Relaxed structures from a DFT study of Y on Zr's site next to interstitial H in ZrSiO4 (I41/amd)

They can include metastable forms and reference structures, such as a clean host or a free molecule. Learned potentials proposed many of the starting structures, and made any amorphous part.

A periodic cell (HO120Si30YZr29, charge -2), relaxed in r2SCAN:
181
Lattice="-9.9343 3.3114 -8.9818 3.3114 9.9343 8.9818 9.9343 -3.3114 -8.9818" pbc="T T T"
O -0.006 1.108 -16.245
Si -0.002 0.138 -14.93
O 1.308 3.47 -14.459
H 0 1.698 -14.279
O 1.24 -0.111 -13.867
Zr 3.287 -0.001 -13.465
Si 0 3.122 -13.52
O -3.309 2.09 -13.036
O 3.304 2.091 -13.035
O 0 4.446 -12.401
O 0 2.081 -12.223
Si -3.323 3.315 -11.974
Si 3.321 3.316 -11.971
O 2.098 6.612 -11.554
O 2.084 -0.006 -11.533
O 4.519 0 -11.545
O -4.541 3.297 -10.895
O -2.116 3.324 -10.888
O 2.114 3.329 -10.886
O 4.541 3.295 -10.897
Si 3.304 0.003 -10.468
Zr -6.626 3.309 -10.479
Zr 0 3.307 -10.487
Si 3.313 6.619 -10.476
O 6.6 -1.225 -10.074
O 6.595 1.212 -10.07
O 0.008 5.399 -10.055
O -0.004 1.206 -9.999
O -3.318 1.221 -9.403
O 3.29 1.222 -9.4
O -3.298 5.405 -9.413
O 3.324 5.402 -9.411
O 3.304 7.832 -9.398
Si 6.568 -0.009 -8.995
Zr -3.312 3.317 -8.986
Zr 3.308 3.327 -8.978
Si 0.007 6.62 -8.987
O -7.819 3.277 -8.587
O 5.4 3.316 -8.558
O -5.396 3.327 -8.548
O -1.228 3.314 -8.546
O 1.222 3.318 -8.545
O 1.209 -0.024 -7.886
O 5.334 -0.008 -7.943
O 7.744 0.004 -7.907
O -1.209 6.611 -7.911
O 1.221 6.623 -7.908
O 5.404 6.633 -7.905
Zr 3.301 0.006 -7.474
Si -6.626 3.306 -7.487
Si -0.003 3.311 -7.486
Si 6.617 3.32 -7.487
Zr -3.298 6.624 -7.481
Zr 3.312 6.692 -7.462
O -3.323 2.099 -7.061
O 3.313 2.104 -7.058
O -3.31 4.534 -7.06
O 3.318 4.551 -7.06
O 3.311 8.719 -6.99
O 6.651 -2.105 -6.411
O -0.003 2.09 -6.416
O 6.589 2.11 -6.409
O -6.652 4.519 -6.407
O -0.004 4.529 -6.411
O 6.628 4.54 -6.417
O -0.019 8.706 -6.424
Zr 6.652 0.012 -5.998
Si -3.322 3.316 -5.99
Si 3.315 3.331 -5.995
Zr -6.652 6.633 -5.994
Zr 0.004 6.627 -5.988
Zr 6.622 6.627 -5.984
O 2.088 0.001 -5.552
O 4.527 -0.006 -5.57
O -4.527 6.617 -5.568
O -2.089 6.624 -5.559
O 8.625 0.157 -5.478
O 2.088 6.618 -5.548
O 4.537 6.615 -5.546
O -4.536 3.315 -4.914
O -2.099 3.307 -4.928
O 2.092 3.314 -4.931
O 4.527 3.327 -4.913
O 8.715 3.309 -4.92
O 2.068 9.823 -4.883
O -2.089 9.934 -4.916
Si 3.319 -0.002 -4.493
Zr -0.001 3.315 -4.502
Zr 6.624 3.303 -4.491
Si -3.316 6.623 -4.494
Si 3.312 6.622 -4.483
Zr 0.018 9.933 -4.489
O 0.001 1.217 -4.07
O -0.002 5.41 -4.071
O 6.628 5.399 -4.065
O -0.014 7.842 -4.073
O 6.632 7.836 -4.061
O 6.552 1.235 -4.042
O -6.553 7.86 -4.038
O -3.32 1.207 -3.419
O 3.316 1.218 -3.425
O -3.31 5.403 -3.424
O 3.308 5.394 -3.422
O 9.92 5.378 -3.427
O -3.318 7.843 -3.421
O 3.318 7.815 -3.386
Zr 9.937 3.217 -3.019
Zr -3.318 3.303 -3.001
Zr 3.312 3.309 -3.004
Si -0.005 6.628 -2.996
Si 6.625 6.617 -2.993
Zr -3.309 9.935 -2.995
Zr 3.307 9.913 -2.965
O -1.226 3.328 -2.617
O 1.222 3.328 -2.616
O 5.41 3.33 -2.565
O 7.846 3.293 -2.58
O -1.222 9.929 -2.565
O -5.399 9.959 -2.564
O 1.215 9.925 -2.547
O 1.232 -0.035 -1.954
O -1.23 6.646 -1.935
O 1.221 6.646 -1.934
O 5.406 6.613 -1.922
O 7.84 6.621 -1.919
Si -0.002 3.319 -1.54
Si 6.635 3.313 -1.5
Zr -3.313 6.617 -1.498
Zr 3.308 6.611 -1.499
Zr 9.937 6.598 -1.509
Si -0.009 9.932 -1.488
O 3.335 2.092 -1.09
O 3.334 4.524 -1.086
O 9.924 4.516 -1.083
O -3.324 8.715 -1.072
O 3.311 8.703 -1.055
O -3.298 11.147 -1.076
O 0 2.051 -0.566
O -0.002 4.578 -0.531
O 6.655 4.535 -0.432
O -0.01 8.717 -0.415
O 6.604 8.711 -0.424
Si 3.367 3.306 -0.009
Zr -0.002 6.615 0.002
Zr 6.626 6.625 0
Si -3.316 9.934 0.001
Si 3.305 9.917 0.023
O -2.105 6.633 0.416
O 2.103 6.628 0.417
O 4.536 6.617 0.424
O 8.704 6.634 0.431
O 11.127 6.585 0.39
O 4.603 3.31 1.038
O 2.191 3.313 1.078
O -2.097 9.933 1.071
O 2.084 9.917 1.091
Y 0 3.322 1.481
Si 3.317 6.624 1.495
Si 9.936 6.617 1.49
Zr -0.007 9.947 1.502
O 6.628 5.406 1.924
O 0.001 5.515 1.867
O 6.614 7.841 1.924
O -0.002 7.911 1.955
O 3.346 5.417 2.574
O 3.307 7.842 2.566
O -3.294 12.019 2.564
Si 6.627 6.625 2.996
Si 0.001 6.66 2.988
Zr 3.304 9.93 3.002
O -1.225 9.946 3.423
O 1.216 9.948 3.43
O 1.221 6.623 4.064
O 5.41 6.632 4.071
Zr 3.313 6.613 4.491
Si -0.007 9.916 4.497
O 3.31 8.712 4.898
O 6.636 8.712 5.56
Si 3.312 9.926 5.978
O 2.081 9.899 7.027
Zr 3.309 9.93 8.966
